{"compound": "tetragonal Ce₂S₂Te", "space_group": "I4/mmm, No. 139", "method": "DFT (PBEsol)", "volume [Å³/atom]": 26}
{"compound": "monoclinic TiAlLaO₅", "space_group": "C2/c, No. 15", "system": "-3% isotropic strain within the (001) plane", "method": "HSE06 hybrid DFT", "volume [Å³/atom]": 12}